DFT results

Within rev-vdW-DF2, gaseous Sr(diglyme)(C2H12B2N)2 (C2H12B2N has SMILES [BH3-][N+]([BH3-])(C)C) (from the crystal with space group Pnma, 4 formula units per primitive cell, hypothetical packing copied from the Ca analogue) is found to have a net dipole moment of 6.74 D, an average Sr–O bond length of 2.642 Å and an average Sr–B bond length of 2.949 Å.

Within PBE0-D3(BJ), gaseous CH3C(CH3)NCHCH2 is found to have a μ_D of 2.20 D, an E(HOMO) of -6.79 eV, a calculated energy gap between the HOMO and LUMO of 5.90 eV, a zero-point energy of 339.3 kJ mol⁻¹ and an absolute entropy at 298 K and standard pressure of 348 J/(mol K).

Within ωB97M-V without VV10//ωB97X-D3(BJ), gaseous W(CO)4(py) (name: tetracarbonyl(pyridine)tungsten) is found to have a magnitude of the dipole moment of 10.69 D.

Within rev-vdW-DF2, gaseous Fe(C15H19)2 (C15H19 has SMILES CC(C)c1c[c-](C(C)C)c2ccccc12) (derived from the crystal (space group P21/c, 4 formula units per primitive cell)) is found to have a net dipole moment of 0.46 D and an average Fe–C bond length of 2.065 Å.